Calculated properties

formula & symmetry & case & functional & cell length a [Å] & b lattice parameter [Å] & c [Å] & density [g/cm^3] & mean distance to the closest neighbouring atom [Å] & shortest O nearest-neighbour distance [Å] \\
\hline
Mg$_2$ZrO$_4$ & Imma & under uniaxial strain of +1% in the [010] direction & DFT-PBEsol & 6.044 & 6.369 & 8.604 & 4.087 & 2.039 & 2.016 \\